Simulation summary

ωB97X-D3(BJ) gives the vapor-phase ligand metathesis of ReF6 with Al(CH3)2Cl giving ReClF5 and Al(CH3)2F a Re-F distance (reacting bond in the first reactant) of 1.82 Å, a Re-F Mayer bond order (reacting bond in the first reactant) of 1.07, a Hirshfeld charge on the Re in the first reactant of 0.92 e, a Al-Cl distance (reacting bond in the second reactant) of 2.11 Å, a Al-Cl Mayer bond order (reacting bond in the second reactant) of 1.14 and a Hirshfeld charge on the Al in the second reactant of 0.58 e.